At the r2SCAN level, W (space group Im-3m) (in tension along [110], other stresses relaxed) (remark: past the first instability in r2SCAN) shows a shortest W–W bond length at peak stress among bonds present in the unstrained crystal of 2.63 Å and a maximum W-W distance at maximum stress among pairs that are neighbors at zero strain of 3.58 Å.